DFT results

[HSE06] wurtzite ZnO (space group P6₃mc), Cu incorporated on the Zn sublattice, charge +1, spin 1, about C1 symmetry, nucleus: Zn with 4 O at 1.95 to 2.04 Å, 3.27 Å from the atom with the most spin (remark: the isotropic part lacks core polarization): isotropic part of the zinc-67 hyperfine coupling = -3.85 MHz, Zn-67 anisotropic HFCC A_dip (A∥ = A_iso + 2A_dip) = -0.49 MHz